H-passivated Si(111) with a single H on every outermost Si atom, reaction Si-H* + AlCl3 → Si-AlCl2* + HCl (ligand exchange on a hydrogen-ended surface), 1.15 nm² surface cell by transition-state theory on HSE06-D3(BJ)//r²SCAN+rVV10 (remark: not checked against measurements) → log10 of the rate constant of crossing the barrier in s⁻¹ (from the adsorbed state, 300 °C) 0.1, log10 of the rate constant of crossing the barrier in s⁻¹ (from the adsorbed state, 400 °C) 2.0
the gas-phase reaction AgMe → Ag + Me by r²SCAN-D4//PBE0-D3(BJ) → bond dissociation enthalpy at 298 K 174.5 kJ/mol
rutile TiO2 with 1 Dy for Ti and 1 Ta for Ti in 8 formula units, lowest arrangement found, stress-free, space group Cm, the ideal rutile cell's axes a ≤ b, single domain at 0 K and fixed strain by DFT-LDA (remark: the same calculation in r2SCAN+rVV10 missed its lab check; the cell is polar, so this may be a frozen ferroelectric's response; its symmetry isn't settled; undoped rutile TiO2 comes out much too soft) → lowest principal static permittivity 85.3, middle principal static permittivity 106, lower bound on the highest principal static permittivity 130
entrance-channel complex of the gas-phase Ru(CO)₃ + N₂H₄ → Ru(NH₂)₂(CO)₃ oxidative addition, singlet state by PBE0-D3(BJ)//ωB97X-D3(BJ) (remark: not checked against measurements) → enthalpy at 298 K relative to the separated reactants -148.4 kJ/mol